DFT results

transition-state theory on r2SCAN+rVV10 gives the reaction CHO2* → H* + CO2 at a full inhibitor layer of HCOOH (bound by HCOOH → CHO2* + ½ H2; 7.4 per nm²) on clean W(110) (A = 1.48 nm² per cell) (remark: this method missed its lab check on layers' densities and losses; a higher saddle may lie on the way) an Arrhenius activation energy of the forward reaction at 250 °C of 1.45 eV, a log10 of the forward-reaction A-factor (in 1/s) at 250 °C of 13.8, a log10 of the first-order rate constant of the forward reaction in s⁻¹ at 250 °C of -0.2 and a log10 of the rate constant of the reverse reaction in s⁻¹ at 250 °C of 2.2.

transition-state theory on ωB97M-V//r2SCAN+rVV10 predicts that the reaction C6H15OSi* + H* → C6H16OSi at a full inhibitor layer of butyl(dimethylamino)dimethylsilane (bound by SiMe2(nBu)(NMe2) + H* → SiC6H15* + C2H7N; 2.1 per nm²) on amorphous SiO2 with 4.1 OH per nm² (1.45 nm² cell) (remark: r2SCAN+rVV10 missed its lab check on layers' densities and losses; a higher saddle may lie on the way; an unconfirmed saddle; one patch of a glass that a learned potential made; the saddle covers only part of the step; the slab has a lower form; with estimated vibrations) has an Arrhenius activation energy of the forward reaction at 250 °C of 2.08 eV, a log10 of the first-order rate constant of the forward reaction in s⁻¹ at 250 °C of -6.6 and a log10 of the rate constant of the reverse reaction in s⁻¹ at 250 °C of 11.1.

transition-state theory on HSE06-D3(BJ)//r2SCAN+rVV10 predicts that the reaction C6H6N* + H* → aniline at a full inhibitor layer of aniline (bound by aniline + OH* → C6H6N* + H2O; 4.2 per nm²) on a-HfO2 slab with 6.7 surface OH per nm² (A = 1.19 nm² per cell) (remark: r2SCAN+rVV10 missed its lab check on layers' densities and losses; a higher saddle may lie on the way; an unconfirmed saddle; one patch of a glass that a learned potential made; with estimated vibrations) has an Arrhenius activation energy of the forward reaction at 250 °C of 0.71 eV, a log10 of the first-order rate constant of the forward reaction in s⁻¹ at 250 °C of 6.6 and a log10 of the rate constant of the reverse reaction in s⁻¹ at 250 °C of 3.1.

transition-state theory on HSE06-D3(BJ)//r2SCAN+rVV10 gives the reaction C2H5S* + H* → EtSH at a full inhibitor layer of ethanethiol (bound by EtSH + OH* → C2H5S* + H2O; 4.5 per nm²) on amorphous Al2O3 with 7.2 OH per nm² (1.11 nm² cell) (remark: r2SCAN+rVV10 missed its lab check on layers' densities and losses; an unconfirmed saddle; one patch of a glass that a learned potential made; the slab has a lower form; with estimated vibrations) an Arrhenius activation energy of the forward reaction at 250 °C of 0.95 eV, a log10 of the first-order rate constant of the forward reaction in s⁻¹ at 250 °C of 4.3 and a log10 of the rate constant of the reverse reaction in s⁻¹ at 250 °C of 11.3.